We ran SevenNet-l3i5 (machine-learned potential) on NbLiNaSe₂ (P3m1) (remark: doubtful: it includes the strain energy of another functional's geometry) and found that its energy of formation is -0.7 eV per atom. When In₄Co₃Au (P3m1) is calculated with DFT-PBEsol, the energy of formation is 0.3 eV per atom. We ran PET-OMat-S (machine-learned potential) on ZrTi4N5 (R-3m) and found that its energy of formation is -1.8 eV per atom. When GeSiC₂ (P3m1) is calculated with DFT-PBE, the energy of formation is 0.1 eV per atom. We ran DFT-PBEsol on Sr3CoIrO6 (R-3c) and found that its energy of formation is -2.0 eV per atom. We ran DFT-PBE on CoFe₂Ru (P4/mmm) and found that its energy of formation is 0.1 eV per atom. We ran DFT-PBE on SnTiSr₂O₆ (P4/mmm) and found that its energy of formation is -2.6 eV per atom. When IrCu₅MoW (Amm2) is calculated with PET-OMat-S (machine-learned potential), the energy of formation is 0.2 eV per atom. We ran PET-OMat-S (machine-learned potential) on TaSiC₂ (P6₃mc) and found that its energy of formation is 0.1 eV per atom. When NbTaLi₂O₆ (C2/c) is calculated with DFT-PBEsol (remark: doubtful: it includes the strain energy of another functional's geometry), the energy of formation is -2.7 eV per atom. We ran LAK on Al₂CuCo (P4/mmm) (remark: doubtful: it includes the strain energy of another functional's geometry) and found that its energy of formation is -0.3 eV per atom. When PtSrBaO₄ (I4mm) is calculated with LAK (remark: doubtful: it includes the strain energy of another functional's geometry), the energy of formation is -2.1 eV per atom.